{"compound": "Heusler Pd2HfAl", "space_group": "Fm-3m", "method": "DFT-r2SCAN", "shear modulus [GPa]": 22, "Young's modulus [GPa]": 64}
{"compound": "C2 Re1 Y2", "space_group": "Pnma, No. 62", "method": "r2SCAN+rVV10", "shear modulus [GPa]": 80, "Young's modulus [GPa]": 199}